{"formula": "ScAgZnAl", "sg": "F-43m, #216", "xc": "PET-OMAD-S (machine-learned potential)", "softest optical mode frequency at q = 0 (negative if unstable) [cm-1]": 119.6}
{"formula": "YZrIn4", "sg": "F-43m, #216", "xc": "r²SCAN", "average volume per atom [Å3/atom]": 23.6}